{"formula": "Ga4P3Sb", "sg": "P3m1", "case": "neutral P interstitial, 32-atom cell, from the pure elements", "xc": "BLYP", "remark": "doubtful: it includes the strain energy of another functional's geometry", "energy of formation [eV]": 3.20}
{"formula": "CuH2O5Se", "sg": "No. 2", "case": "neutral hydrogen vacancy (site 2 of 2), 36-atom cell, from the pure elements", "xc": "HSE", "remark": "doubtful: it includes the strain energy of another functional's geometry", "energy of formation [eV]": 3.46}